Formula & Space group & Method & Result \\
\hline
trigonal MoSi$_{3}$C$_{4}$ & P3m1 & PET-MAD-S 1.6 (machine-learned potential) & elastic constant C$_{44}$ 96.76 GPa; ν$_{H}$ 0.250; polycrystalline longitudinal sound velocity 9.318 km s⁻¹; aggregate shear-wave velocity V$_{S}$ 5.381 km s⁻¹; elastic-constant Debye temperature T$_{D}$ 801.0 K \\
rhombohedral Si$_{7}$C$_{3}$Ge$_{4}$ & R3m & PET-OMat-S (machine-learned potential) & elastic constant C$_{44}$ 52.35 GPa; ν$_{H}$ 0.235 \\
Sc2TaNbN4 & P-6m2 & PET-OMat-S (machine-learned potential) & elastic constant C$_{44}$ 189.1 GPa; ν$_{H}$ 0.198; polycrystalline longitudinal sound velocity 8.010 km s⁻¹; aggregate shear-wave velocity V$_{S}$ 4.915 km s⁻¹; elastic-constant Debye temperature T$_{D}$ 727.5 K \\
rhombohedral HfTiBN & R3m & PET-OMat-S (machine-learned potential) & elastic constant C$_{44}$ 145.9 GPa \\
wurtzite AlAs & P63mc & DFT (PBE) & elastic constant C$_{44}$ 31.66 GPa \\
tetragonal CoCu$_{2}$ & I4/mmm & PET-OMat-S (machine-learned potential) & elastic constant C$_{44}$ 88.08 GPa; ν$_{H}$ 0.346; polycrystalline longitudinal sound velocity 5.107 km s⁻¹; aggregate shear-wave velocity V$_{S}$ 2.476 km s⁻¹; elastic-constant Debye temperature T$_{D}$ 366.9 K \\
tetragonal GdYN$_{2}$ & P4/mmm & MACE-MPA-0 (machine-learned potential) & elastic constant C$_{44}$ 117.7 GPa \\
trigonal TiWCN & P3m1 & SevenNet-l3i5 (machine-learned potential) & elastic constant C$_{44}$ 118.0 GPa; ν$_{H}$ 0.328 \\
TaSiC2 & P63mc & MACE-MPA-0 (machine-learned potential) & elastic constant C$_{44}$ 38.23 GPa \\
hexagonal Zr$_{12}$MnNiTe$_{4}$ & P$\bar{6}$2m & PET-OMat-S (machine-learned potential) & elastic constant C$_{44}$ 57.10 GPa; highest Γ-point phonon frequency of the simulation cell 253.5 cm⁻¹; E$_{mix}$ (ref. Zr$_{6}$MnTe$_{2}$ and Zr$_{6}$NiTe$_{2}$, both P$\bar{6}$2m) -4.200 meV per atom \\
CdAl4 & R-3m & SevenNet-0 (machine-learned potential) & elastic constant C$_{44}$ 7.23 GPa \\
trigonal InGa$_{2}$Bi$_{3}$ & P3m1 & MACE-MPA-0 (machine-learned potential) & elastic constant C$_{44}$ 10.84 GPa \\
FeGa2F9 & P-3m1 & PET-OMat-S (machine-learned potential) & elastic constant C$_{44}$ 82.72 GPa; highest Γ-point phonon frequency of the simulation cell 657.5 cm⁻¹ \\
LiNiO6I & P312 & PET-MAD-S 1.6 (machine-learned potential) & elastic constant C$_{44}$ 13.59 GPa; ν$_{H}$ 0.279 \\
Ni6CdHg2Pb3 & P-6m2 & PET-OMat-S (machine-learned potential) & elastic constant C$_{44}$ 29.25 GPa; highest Γ-point phonon frequency of the simulation cell 217.0 cm⁻¹; E$_{mix}$ (ref. Ni$_{2}$CdPb and Ni$_{2}$HgPb, both P$\bar{6}$m2) -1.996 meV per atom \\
cubic ordered Mg$_{0.5}$Cd$_{0.5}$In$_{2}$O$_{4}$ & F$\bar{4}$3m & DFT (PBEsol) & elastic constant C$_{44}$ 64.40 GPa \\
rhombohedral ScSbSe$_{2}$Te & R3m & SevenNet-l3i5+D3(BJ) (machine-learned potential) & elastic constant C$_{44}$ 18.25 GPa; ν$_{H}$ 0.322 \\
rhombohedral Ta$_{2}$MoCo$_{9}$ & R3m & SevenNet-l3i5 (machine-learned potential) & elastic constant C$_{44}$ 58.35 GPa \\
tetragonal Fe$_{2}$PtPd & I4/mmm & PET-OMat-S (machine-learned potential) & elastic constant C$_{44}$ 169.9 GPa; ν$_{H}$ -0.094; polycrystalline longitudinal sound velocity 4.207 km s⁻¹; aggregate shear-wave velocity V$_{S}$ 3.100 km s⁻¹; elastic-constant Debye temperature T$_{D}$ 422.2 K \\
trigonal ZnI$_{2}$O$_{6}$ & P3 & SevenNet-l3i5+D3(BJ) (machine-learned potential) & elastic constant C$_{44}$ 22.46 GPa; ν$_{H}$ 0.281 \\
tetragonal MoGaAs & I4mm & PET-OMat-S (machine-learned potential) & elastic constant C$_{44}$ 118.5 GPa; ν$_{H}$ 0.170 \\
rhombohedral CoNiZrTiO$_{6}$ & R3 & CHGNet 0.3.0 (machine-learned potential) & elastic constant C$_{44}$ 35.31 GPa; highest Γ-point phonon frequency of the simulation cell 572.4 cm⁻¹; E$_{mix}$ (ref. CoNiTi$_{2}$O$_{6}$ and CoNiZr$_{2}$O$_{6}$, both R3) 2.564 meV per atom; ν$_{H}$ 0.349; polycrystalline longitudinal sound velocity 5.675 km s⁻¹; aggregate shear-wave velocity V$_{S}$ 2.733 km s⁻¹ \\
PbCdSSe & R3m & PET-OMAD-S (machine-learned potential) & elastic constant C$_{44}$ 29.68 GPa; ν$_{H}$ 0.325; polycrystalline longitudinal sound velocity 3.576 km s⁻¹; aggregate shear-wave velocity V$_{S}$ 1.823 km s⁻¹; elastic-constant Debye temperature T$_{D}$ 211.2 K \\
rhombohedral ZrTiNO & R3m & SevenNet-0 (machine-learned potential) & elastic constant C$_{44}$ 83.08 GPa; ν$_{H}$ 0.364 \\